With HSE06, we obtain for a complex of a Sn substitutional on Hf and an interstitial H atom in monoclinic HfO2 (charge 0, spin 1/2, about C1 symmetry, nucleus: Hf with 7 O at 2.06 to 2.23 Å, 3.95 Å from the atom with the most spin) (remark: this charge is never the stable one) a spin-up minus spin-down electron count in the atom's Voronoi cell of 0.007 electrons and an integrated d spin density inside the atomic PAW sphere of 0.006 electrons.
With PBEsol on HSE06 geometries, we obtain for a Re substitutional in diamond cubic Si (charge 0, spin 1/2, about D2d symmetry, nucleus: Si with 4 Si at 2.35 to 2.36 Å, 3.86 Å from the atom with the most spin, mean of 8 alike) (remark: another electronic state than HSE06's; not a gapped ground state in this method) a spin-up minus spin-down electron count in the atom's Voronoi cell of 0.003 electrons.
With DD-PBE0 on HSE06 geometries, we obtain for interstitial C in α-quartz SiO2 in P3221 (charge -1, spin 1/2, about C1 symmetry, nucleus: Si with 5 O at 1.64 to 1.84 Å, 3.01 Å from the atom with the most spin) a spin-up minus spin-down electron count in the atom's Voronoi cell of 0.013 electrons.
Calculations on a complex of a Si substitutional on Ga and interstitial O in ZnGaInO4 in P2/m (Ga and Zn ordered in rows, charge 0, spin 1/2, about C1 symmetry, nucleus: In with 6 O at 2.14 to 2.26 Å, 3.59 Å from the atom with the most spin) with HSE06 (remark: this charge is never the stable one) yield a spin-up minus spin-down electron count in the atom's Voronoi cell of 0.000 electrons.
Calculations on a vacancy of O next to a vacancy of O in HfSiO4 in I41/amd (charge -3, spin 1/2, about C1 symmetry, nucleus: Hf with 6 O at 2.19 to 2.68 Å and 1 Hf at 3.06 Å, with the most spin) with r²SCAN on HSE06 geometries yield a spin-up minus spin-down electron count in the atom's Voronoi cell of 0.421 electrons.
Calculations on an O substitutional on P in zinc-blende InP in F-43m (charge 0, spin 1/2, about Td symmetry, nucleus: P with 4 In at 2.56 to 2.57 Å, 8.32 Å from the atom with the most spin, mean of 12 alike) with HSE06 yield a spin-up minus spin-down electron count in the atom's Voronoi cell of 0.006 electrons, a s-orbital spin population in the atom's PAW sphere of 0.001 electrons and an atomic p spin population ρp (PAW sphere) of 0.003 electrons.
With HSE06, we obtain for a Ni substitutional on Si in 4H-SiC in P63mc (4H polytype, charge -2, spin 1, on the hexagonal site of Si, about C3v symmetry, nucleus: Si with 4 C at 1.82 to 1.91 Å, 3.1 Å from the atom with the most spin, mean of 3 alike) a spin-up minus spin-down electron count in the atom's Voronoi cell of 0.001 electrons, a s-orbital spin population in the atom's PAW sphere of -0.001 electrons and an integrated d spin density inside the atomic PAW sphere of 0.001 electrons.
With r²SCAN on HSE06 geometries, we obtain for a complex of a B substitutional on Si and a N-site vacancy in β-Si3N4 (charge -1, spin 1/2, on the N site with 3 Si at a mean 1.73 Å, about Cs symmetry, nucleus: Si with 3 N at 1.81 to 1.83 Å, with the most spin, mean of 2 alike) (remark: this charge is never the stable one) a spin-up minus spin-down electron count in the atom's Voronoi cell of 0.303 electrons.
Calculations on B on Si's site next to a vacancy of Si in zinc-blende SiGe in F-43m (an ordered alloy, charge -1, spin 1, about Cs symmetry, nucleus: Si with 4 Ge at 2.40 to 2.42 Å, 4.44 Å from the atom with the most spin, mean of 2 alike) with PBEsol on HSE06 geometries yield a spin-up minus spin-down electron count in the atom's Voronoi cell of 0.054 electrons.
Calculations on a N-site vacancy in Si2N2O in Cmc21 (charge -2, spin 1/2, about C1 symmetry, nucleus: Si with 1 O at 1.72 Å, 2 N at 1.88 to 1.98 Å and 2 Si at 2.36 to 2.37 Å, with the most spin) with DD-PBE0 on HSE06 geometries yield a spin-up minus spin-down electron count in the atom's Voronoi cell of 0.281 electrons.
Calculations on a complex of a N substitutional on O and a Si substitutional on In in bixbyite In2O3 (charge +3, spin 1/2, on the In site with 6 O at a mean 2.19 Å, about C1 symmetry, nucleus: Si with 4 O at 1.73 to 1.82 Å and 1 N at 1.79 Å, part of the defect, 1.79 Å from the atom with the most spin) with r²SCAN on HSE06 geometries yield a spin-up minus spin-down electron count in the atom's Voronoi cell of -0.002 electrons.
With DD-PBE0 on HSE06 geometries, we obtain for a complex of an interstitial F atom and an interstitial F atom in wurtzite GaN in P63mc (charge -1, spin 1/2, about Cs symmetry, nucleus: Ga with 4 N at 1.90 to 1.97 Å, 1.9 Å from the atom with the most spin, mean of 2 alike) a spin-up minus spin-down electron count in the atom's Voronoi cell of -0.007 electrons.
With r²SCAN on HSE06 geometries, we obtain for F on O's site in θ-Al2O3 in C2/m (charge 0, spin 1/2, on the O site with 3 Al at a mean 1.79 Å, about Cs symmetry, nucleus: F with 3 Al at 1.81 to 1.98 Å, part of the defect, 1.97 Å from the atom with the most spin) (remark: this charge is never the stable one) a spin-up minus spin-down electron count in the atom's Voronoi cell of 0.107 electrons.
Calculations on a Sn-site vacancy in tetragonal rutile SnO2 (charge -1, spin 1/2, about C1 symmetry, nucleus: Sn with 6 O at 1.92 to 2.25 Å, 3.0 Å from the atom with the most spin) with DD-PBE0 on HSE06 geometries (remark: the state is in doubt) yield a spin-up minus spin-down electron count in the atom's Voronoi cell of -0.002 electrons.
With r²SCAN on HSE06 geometries, we obtain for an O-site vacancy in cubic Y2O3 (charge +1, spin 1/2, about C1 symmetry, nucleus: Y with 5 O at 2.21 to 2.31 Å, with the most spin) a spin-up minus spin-down electron count in the atom's Voronoi cell of 0.216 electrons.
Calculations on a La substitutional on Zr in ordered Hf0.5Zr0.5O2 in Pc (polar orthorhombic phase, Hf and Zr in alternate (001) planes, charge +1, spin 1, about C1 symmetry, nucleus: Hf with 7 O at 2.02 to 2.27 Å, 7.73 Å from the atom with the most spin) with HSE06 (remark: a lower, rearranged state exists; the defect's images may have set the spin's place) yield a spin-up minus spin-down electron count in the atom's Voronoi cell of 0.008 electrons, an atomic p spin population ρp (PAW sphere) of 0.003 electrons and an integrated d spin density inside the atomic PAW sphere of 0.003 electrons.